DFT results

PET-OMat-S (machine-learned potential) gives Fe2CoPtNi4 in Pmmm (+1.5% shear strain between [100] and [010]) an energy relative to the unstrained cell of 1.061 meV/atom and a shear stress of 1.938 GPa.
GGA-PBEsol gives Zn₄S₃O in P3m1 (biaxially strained by +2% in the (0001) plane) an energy relative to the unstrained cell of 5.464 meV/atom and a mean in-plane stress, positive in tension of 2.929 GPa.
GGA-PBEsol predicts that MgZnSiO₄ in Imma (+2.4% strain along the [001] axis, no transverse cell relaxation) has an energy relative to the unstrained cell of 4.572 meV/atom and a uniaxial stress, positive in tension of 6.586 GPa.
r2SCAN meta-GGA gives In3Al2As5 in Cm (+1.5% biaxial strain in the (001) plane) an energy relative to the unstrained cell of 3.907 meV/atom and a mean in-plane stress, positive in tension of 1.604 GPa.
PET-OMAD-S (machine-learned potential) predicts that ordered Cd₀.₂Zn₀.₈Se in I-4m2 (biaxially strained by -2% in the (100) plane) has an energy relative to the unstrained cell of 6.385 meV/atom and a mean in-plane stress, positive in tension of -2.188 GPa.
GGA-PBE gives ordered SnS₀.₂₅Se₀.₃₇₅Te₀.₃₇₅ in Pmm2 (+2% (010) biaxial strain, out-of-plane dimension fixed) an energy relative to the unstrained cell of 5.318 meV/atom and a mean in-plane stress, positive in tension of 1.380 GPa.
PW91 gives calcium fluoride in P4₂/mnm (biaxially strained by +3.6% in the (001) plane) an energy relative to the unstrained cell of 14.08 meV/atom and a mean in-plane stress, positive in tension of 3.757 GPa.
GGA-PBEsol gives Hf₄ZrW₃C₈ in Cm (biaxially strained by -2.4% in the (001) plane) (remark: doubtful) an energy relative to the unstrained cell of 26.54 meV/atom.